Simulation summary

RPBE predicts that Al-site Si at the symmetric tilt grain boundary with (101) boundary plane and [010] tilt axis in θ-CuAl2 (one solute atom per 0.92 nm²) (remark: not checked against measurements; a lower structure of the clean boundary exists) has a segregation energy from a substitutional site in bulk CuAl2 (negative if bound) (most stable site) of -0.03 eV.